Calculated properties

Ta solute at the Σ11 (113)/[1-10] symmetrical tilt grain boundary of bcc Mo, on a Mo site at a distance of 3.1 Å from the grain boundary plane, 1 solute atom per 0.99 nm² of boundary by DFT-r2SCAN (remark: this method missed its lab check) -> segregation energy from a substitutional site in bulk Mo (negative if bound) 0.02 eV